α-cristobalite SiO₂(101) surface with 4.9 OCH₃ groups per nm², etch step (*O)3Si(OCH3) + H2O(g) → (*O)3Si(OH) + CH3OH(g) (H2O replacing OCH3), cell area 1.63 nm²; r²SCAN+rVV10 (remark: this method missed its lab check on barriers); Ea (from the adsorbed state): 1.48 eV; TS energy relative to isolated reactants: 1.00 eV; ΔE‡_rev (adsorbed products → TS): 1.28 eV
(2×1) Si(100) with one hydrogen atom chemisorbed on each atom of the surface dimers, etch step (*Si)2(*SiH)SiH + HCl(g) → (*Si)(*SiH)SiHCl + *SiH (HCl breaking the Si-Si back bond; doped with P; P in place of a subsurface Si, two bonds from the site), cell area 1.18 nm²; HSE06-D3(BJ)//r²SCAN+rVV10 (remark: r2SCAN+rVV10 missed its lab check on barriers; a state is metallic, and so sensitive to the k-mesh; for very heavy doping, and the dopant's effect is uncertain by about 0.1 eV; its electronic state is in doubt; other bonds change too); Ea (from the adsorbed state): 1.45 eV; TS energy relative to isolated reactants: 1.21 eV; energy barrier for the reverse reaction, starting from an intermediate: 0.90 eV; overall reaction barrier, taken as the greatest climb from any state to one after it: 1.45 eV